Simulation summary

Crystal & Space group & Theory & Remark & Magnetization M [μB per atom] \\
\hline
Ba2ZnO3 & C2/c & HSE06 hybrid DFT & - & 0.00 \\
hexagonal Sc$_2$AsTe & P6$_3$/mmc & r2SCAN meta-GGA & - & 0.00 \\
trigonal calcium tantalum oxide (Ca$_4$Ta$_2$O$_9$) & P-3c1 & r2SCAN meta-GGA & - & 0.00 \\
cubic yttrium bismuth oxide (YBi$_{12}$O$_{20}$) & I23 & r2SCAN meta-GGA & - & 0.00 \\
orthorhombic gallium aluminum iodide (GaAlI$_4$) & Pnna & HSE06 hybrid DFT & - & 0.00 \\
rhombohedral vanadium tungsten carbide (VW$_2$C$_2$) & R-3m & r2SCAN meta-GGA & - & 0.00 \\
monoclinic Cu$_2$CdGeTeS$_3$ & Cm & r2SCAN meta-GGA & - & 0.00 \\
Cu2SiS3 & P21/c & r2SCAN meta-GGA & - & 0.00 \\
hexagonal niobium molybdenum selenide (NbMoSe$_4$) & P-6m2 & rev-vdW-DF2 & - & 0.00 \\
tetragonal Ti$_2$VIn intermetallic & P4/mmm & r2SCAN meta-GGA & - & 0.00 \\
tetragonal titanium silicide (Ti$_3$Si) & P4$_2$/n & DFT (PBEsol) & - & 0.00 \\
monoclinic Cu$_2$HgSnSe$_3$S & Cm & HSE06 hybrid DFT & - & 0.00 \\
hexagonal CrRu$_3$ intermetallic & P6$_3$/mmc & DFT (PBEsol) & - & 0.00 \\
orthorhombic dysprosium copper sulfide (Dy$_2$CuS) & Cmcm & r2SCAN meta-GGA & 4f moments left out & 0.00 \\
tetragonal titanium tin oxide (Ti$_2$SnO$_6$) & P4$_2$/mnm & r2SCANh & - & 0.00 \\
tetragonal cadmium beryllium sulfide (CdBeS$_2$) & I-42d & r2SCAN meta-GGA & - & 0.00 \\